Calculated properties

[HSE06] MgCd2HgS4 (I-42m): computed VBM–CBM gap = 2.22 eV